Simulation summary

heavily doped BP (F-43m) with 1.56% substitution of P by Te ([Te] = 6.7×10²⁰ cm⁻³), periodic charge-neutral doping, pristine r2SCAN lattice constants, SOC not included by TASK on r²SCAN geometries (remark: not checked against measurements) => number of free electrons per dopant 1
interstitial In atom in the vicinity of the a-Al2O3/a-InGaZn4O7 interface, 6.4 Å into the amorphous InGaZn4O7 from interface 1, bonded to 5 O at charge +3 by TASK (remark: one site in one model; shallow levels aren't counted; includes a wider rearrangement of the stack; the defect moves or rebonds away from this site) => stable charge across the gap of amorphous InGaZn4O7 3 e
intermediate of the gas-phase ligand exchange Pt(CH3)3Cp + Zn(C2H5)2 → Pt(C2H5)(CH3)2Cp + Zn(C2H5)(CH3), spin multiplicity 1, containing both the breaking and the forming bonds by PW6B95-D3(BJ)//ωB97X-D3(BJ) (remark: not checked against measurements) => enthalpy at 298 K relative to the separated reactants 79.5 kJ/mol
HfCp(NMe2)3 adsorbed on amorphous HfO2 with 6.7 F per nm², undissociated, 0.84 molecules/nm² by r²SCAN+rVV10 (remark: not checked against measurements; one small patch, and a learned potential made the glass; the surface is metastable, as it has a lower form) => adsorption energy (negative if bound) -2.39 eV
clean rhodium (111) surface, ordered monolayer of the phosphonic acid C8H19O3P (R-PO(OH)2 → RPO3* + H2, R = octyl), surface density 4.02 molecules per nm², 1 in each cell by rev-vdW-DF2 (remark: this kind of calculation missed its lab check) => monolayer thickness (from the uncoated surface's top atom to the molecules', not counting H) 10.5 Å
bare α-quartz SiO2(0001) surface, dangling bonds closed by siloxane bridges, band of the symmetric C-H stretch of CH3 bonded to N (2 modes per cell) at the reacting site after the step SiMe3(NMe2) → SiMe3* + NMe2*, simulation cell of 1.4 nm² by PBEsol (remark: such values missed their lab check in r2SCAN+rVV10; the product may have lower forms) => harmonic wavenumber (intensity-weighted mean) 2902 cm-1
excess Ni atom in non-crystalline Ta2O5, q = +2, midgap Fermi level, mean over the most stable site in each supercell by r²SCAN+rVV10 on r²SCAN geometries (remark: not checked against measurements; a learned potential made the glass) => solution energy (against bulk Ni) -0.72 eV, solution energy (against a free Ni atom) -5.57 eV
dissociation of adsorbed CH3CH(CH3)OH into adsorbed CH3CH(CH2)OH and H on PF3-precovered Ir(111) (2.9 PF3 per nm²), A = 1.03 nm² by r²SCAN+rVV10//rev-vdW-DF2 (remark: the same calculation in rev-vdW-DF2 missed its lab check on clean surfaces' barriers; any barrier to entering the layer is left out) => energy of the transition state relative to the gas-phase reactant -0.52 eV
ZnO (P63mc) with Ca on 1.39% of the Zn sites (5.9×10²⁰ cm⁻³), periodic array of neutral dopants, at the undoped r2SCAN lattice, no spin-orbit coupling by r2SCAN (remark: not checked against measurements) => number of free carriers per dopant in the host's bands 0.00
gaseous Bi(C3HF6O)3(py)2 (C3HF6O has SMILES [O-]C(C(F)(F)F)C(F)(F)F), from the P32 crystal, 3 f.u. per primitive cell by rev-vdW-DF2 => dipole moment 11.84 D, lowest harmonic wavenumber 7 cm-1, mean Bi-O bond length 2.164 Å, mean Bi-N bond length 2.711 Å
Ge dangling bond (backed by three O) with added OH near the interface of GeO2 on Ge(001), 3.6 Å into the a-GeO2 from interface 2 by r2SCAN (remark: one site in one model; a nearby site is lower; a lower state of another sort isn't counted; the site was built around H, so may be tight; a lower structure may be missing; not checked against measurements) => binding energy (positive if bound) relative to a free OH radical (charge 0 before and after) 4.33 eV, binding energy (positive if bound) relative to a free OH radical (Fermi level at the VBM of Ge) 4.33 eV, binding energy (positive if bound) relative to a free OH radical (Fermi level at mid-gap of Ge) 4.33 eV, binding energy (positive if bound) relative to a free OH radical (Fermi level at the CBM of Ge) 4.33 eV
association complex formed by ScBr3 and SiF4 in the gas phase before they exchange ligands to yield ScBr2F and SiBrF3, S = 0 by PW6B95-D3(BJ)//ωB97X-D3(BJ) (remark: not checked against measurements) => enthalpy at 298 K relative to the separated reactants -48.6 kJ/mol
a shorted capacitor of wurtzite AlN (0001) between Pt(111) electrodes, 8 cation planes thick, fcc Pt strained to fit the film, abrupt single-domain model, with 1/3 N removed and 1/3 O added for each outermost cation at its top interface, at the bottom electrode by PBEsol on r²SCAN+rVV10 geometries (remark: the same calculation in r2SCAN+rVV10 missed its lab check; an electrode reconstructed; includes any change in the interface's bonding) => change in the electron barrier on polarization switching (pointing away from the electrode minus toward it) -0.02 eV
a shorted capacitor of polar (Pca21) Hf0.5Zr0.5O2 (001) between W(110) electrodes, 8 cation planes thick, ordered alloy, bcc W strained to fit the film, single domain, polarization counted from cubic fluorite, with Ge in place of all the outermost cations at its top interface, polarized toward the top interface, planes counted from the interface that the polarization points away from by r²SCAN+rVV10 (remark: not checked against measurements; an interface reacted) => density of states at the Fermi level in cation plane 7 0.015 per eV per cation, density of states at the Fermi level in cation plane 8 0.079 per eV per cation
wurtzite GaN with Zn on 8.33% of the cation sites and Si on 8.33% of the cation sites, (0001) film at 0% biaxial strain, one quasi-random Ga40Zn4Si4N48 cell, lowest unconstrained path found for polarization reversal in 48 formula units by LDA (remark: not checked against measurements) => switching barrier 110.4 meV per formula unit
elementary step CH3CH2I* ⟶ CH2CH2I* + H* on a Ru(0001) surface precovered with 4-isopropyltoluene at 0.6 nm⁻², 1.59 nm² cell, cymene: p-cymene by r²SCAN+rVV10//rev-vdW-DF2 (remark: the same calculation in rev-vdW-DF2 missed its lab check on clean surfaces' barriers; the saddle is mainly another motion than the bond's breaking; a reactant or product has no intact minimum; further bonds break past the saddle) => activation barrier from the adsorbed reactant 0.23 eV
amorphous In-Zn-O with In:Zn = 5:1, O atom (neighbours Zn at 2.01 Å (which has 3 O), In at 2.05 Å (6 O), Zn at 2.09 Å (4 O), In at 2.18 Å (6 O); 2.76 Å from the defect) at an O vacancy (charge 0; the missing O was bonded to 1 In and 2 Zn; nearest metals Zn at 1.6 Å, Zn at 1.6 Å, In at 1.8 Å, In at 3.1 Å and In at 3.6 Å) by LAK ΔSCF on r²SCAN geometries (remark: not checked against measurements; a learned potential made the glass) => core-level O 1s binding-energy shift (relative to its element's mean in the defect-free film) -0.13 eV
vanadium-doped SiGe (F-43m) with a dopant concentration of 7.3×10²⁰ atoms/cm³ (3.12% of the germanium replaced), long-range-ordered alloy, regularly spaced neutral dopants, constrained to the pristine r2SCAN cell, no SO coupling by HSE06 on r²SCAN geometries (remark: this method missed its lab check) => calculated change in the band gap on doping (between the host-like band edges) 0.085 eV
amorphous In-Ga-O with In:Ga = 2:1, Ga atom (neighbours O at 1.82, 1.82, 1.89 and 1.89 Å; nearest metal In at 3.14 Å; 2.32 Å from the defect) at interstitial H (charge +1; as a hydroxyl; nearest metals Ga at 2.3 Å, In at 2.4 Å, Ga at 2.6 Å, In at 3.0 Å and In at 3.4 Å) by r²SCAN ΔSCF (remark: not checked against measurements; a learned potential made the glass; without the cell's charged background, about 0.2 eV higher per unit of positive charge) => core-level Ga 2p binding-energy shift (relative to its element's mean in the defect-free film) 0.12 eV
rutile SnO2 [P42/mnm], N on O's site next to Zn on Sn's site, charge +2, spin 1/2, about C1 symmetry, nucleus: Sn with 6 O at 2.02 to 2.14 Å, 3.18 Å from the atom with the most spin by HSE06 (remark: the isotropic part lacks core polarization) => principal ¹¹⁹Sn hyperfine value (smallest in size) 34.1 MHz, principal ¹¹⁹Sn hyperfine value (middle in size) 36.8 MHz, principal ¹¹⁹Sn hyperfine value (largest in size) 40.0 MHz
amorphous In-Ga-Zn oxide (In:Ga:Zn = 2:1:2), O atom (bonded to 1 In, 1 Ga and 1 Zn; 3.73 Å from the defect) at an O vacancy holding one H (charge -1; as H on metal; the missing O was bonded to 2 In and 2 Zn; nearest metals In at 2.0 Å, Zn at 2.0 Å, In at 2.1 Å, Zn at 2.3 Å and Ga at 3.4 Å) by HSE06 on r²SCAN geometries (remark: such values missed their lab check; a learned potential made the glass; it may ionize in a larger cell; metals trap two of the electrons, and in HSE06 such forms are almost never as stable as charge +1) => quadrupole coupling C_Q of ¹⁷O 3.90 MHz
interstitial O atom in the vicinity of the a-HfO2/a-In2O3 interface, 1.1 Å into the amorphous In2O3 from interface 2, bonded to 2 In + 1 O at charge +2, bonded to 1 Hf + 3 In at charge -2, Fermi level at the VBM of amorphous In2O3, against O2 molecules by HISS (remark: one site in one model; includes a wider rearrangement of the stack; the defect moves or rebonds away from this site; not converged with the cell's size; its depth differs with its charge; not checked against measurements) => formation energy (charge +2) -3.55 eV
amorphous In-Ga-Zn oxide (In:Ga:Zn = 1:4:1), O atom (bonded to 1 In and 2 Ga at 1.83 to 2.20 Å), defect-free, quenched sample 6 by r2SCAN (remark: such values missed their lab check; a learned potential made the glass) => quadrupole coupling C_Q of ¹⁷O 5.23 MHz, field-gradient asymmetry η 0.26
theta-Al2O3 [C2/m], Mg on Al's site next to a vacancy of Al, charge -1, spin 3/2, on the Al site with 4 O at a mean 1.77 Å and the Al site with 6 O at a mean 1.93 Å, about Cs symmetry, nucleus: O with 2 Al at 1.90 Å, with the most spin by HSE06 (remark: the ground state is unsure) => net p spin on the atom (in its PAW sphere) 0.714 electrons